Computed values

LDA gives the neutral Hf vacancy (V_Hf) (site 3 of 3) in Hf3SSe5 (P3m1, #156) (supercell size: 63 atoms) a maximum site-projected spin moment of 0.000 μ_B.
PBE predicts that the (100) surface of GeSnO4 (Cmmm) (9.8 Å film) has a calculated minimum direct band gap of 0.539 eV.
PBEsol gives O substituting for N (next to 2 In and 4 Sc) in ScInN2 (P4/mmm) (1 in 16) (remark: doubtful) a total spin moment per cell of 0.255 μ_B and a maximum site-projected spin moment of 0.024 μ_B.
PBEsol gives HfZrCN(11-20) (R3m, #160) (9.8-Å-thick slab) a work function φ of 2.88 eV.
r2SCAN predicts that NbVSn2O8 (Immm, #71) has a maximum site-projected spin moment of 1.827 μ_B.
PW91 gives BaAu2PbO4(0 1 0) (C2/m, #12) (9.5-Å-thick slab) (remark: doubtful: it includes the strain energy of another functional's geometry) a γ_surf of 0.44 J m⁻².
PBE gives a (11-20)-oriented surface of LaCuOS (lanthanum copper oxysulfide) (P-6m2, #187) (4.0-Å-thick slab) a γ_surf of 0.30 J m⁻².
r²SCAN+rVV10 gives a neutral Pt-on-Zr antisite (Pt_Zr) in Zr3PtS8 (R-3m, #166) (24-atom simulation cell, with respect to the elemental phases) (remark: doubtful: it includes the strain energy of another functional's geometry) a defect formation enthalpy ΔHf of 4.49 eV.
Experimentally, KCl (Fm-3m) has an electron affinity of 0.4 eV. r2SCAN predicts that B2 muriate of potash(1 1 0) (16.3-Å-thick slab) has an EA of 0.80 eV.
PW91 gives an As atom occupying a C lattice site (As_C) (site 2 of 5) in Ta2Si3C5 (Cm, #8) (1-in-15 replacement) (remark: doubtful: it includes the strain energy of another functional's geometry) a substitution energy of 0.26 eV.
LDA gives CoNiAl2(1 1 0) (P4/mmm, #123) (5.9-Å-thick slab) a density of electronic states g(E) within roughly 0.2 eV on either side of the Fermi level of 0.596 states/eV per atom.
HSE06@PBE predicts that a two-dimensional crystal of ordered In0.5Ga0.5S (R3m, #160) (2 layers thick) has a calculated bandgap energy of 2.27 eV.
revPBE gives the (11-20) surface of ferroelectric LiTaO3 (R3c) (10.4 Å film) an ionization energy of 6.37 eV.
PBE predicts that a (101)-cut slab of MnFe (≈8-Å-thick layer, film plane {111} in the underlying cubic frame, outermost Mn exchanged for Pd) (remark: doubtful: the cells may be in different spin or electronic states, so their differences needn't come from the stated change) has a total magnetic moment per atom of 0.71 μ_B/atom.
r2SCAN gives Ta2Nb2C3(11-20) (R3m, #160) (6.2-Å-thick slab) a work function φ of 3.83 eV.
PBEsol gives 1T-titanium(IV) selenide (remark: doubtful: it includes the strain energy of another functional's geometry) an E_f of -1.13 eV atom⁻¹.